- the aqueous equilibrium [MoO4]²⁻ + C2H2O4 ⇌ [MoO3(C2O4)(H2O)]²⁻, ligand, in any protonation state: oxalate: r2SCAN-D4/SMD//B3LYP-D4 with 12 explicit outer waters (remark: not checked against measurements, and ωB97M-V/SMD's mean absolute error on binding constants is 1.8 log units) log_10 K (25 °C) 7.2